DFT results

Rh$_{2}$Al$_{3}$ (space group P$\bar{3}$m1) was studied in PET-OMat-S (machine-learned potential), where its bulk modulus B$_{0}$ equals 140 GPa.
Na2MgHgF6 (space group R3) was studied in DFT (LDA), where its calculated E$_{g}$^dir equals 2.664 eV.
Within DFT (r2SCAN), ZrAgZn (space group P$\bar{6}$2m) is found to have a formation energy of -0.10 eV per atom.
Within hybrid DFT (HSE06), Sr$_{2}$SnTe$_{3}$ (space group P$\bar{3}$m1) is found to have a min. optical phonon freq. at Γ (imag. as negative) of 42.09 cm^-1.
Within DD-r2SCANH, CO$_{2}$-III (+2.4% axial strain in the [100] direction) is found to have a calculated E$_{g}$^dir of 12.36 eV.
Within DFT (r2SCAN), Y$_{2}$ScGaN$_{4}$ (space group Pmm2) is found to have a calculated E$_{g}$^dir of 1.003 eV.
Within hybrid DFT (HSE06), Pb$_{7}$SnS$_{6}$Se$_{2}$ (space group C2/m) (-1% (100) biaxial strain) is found to have a calculated VBM–CBM gap of 0.51 eV.
Within MACE-MPA-0+D3(BJ) (machine-learned potential), Zn$_{2}$Ga$_{3}$AlO$_{8}$ (space group R$\bar{3}$m) (+5.4% [1$\bar{1}$00]/[0001] shear strain) is found to have an E$_{strained}$ − E$_{unstrained}$ of 6.691 meV/atom and a shear stress τ of 3.870 GPa.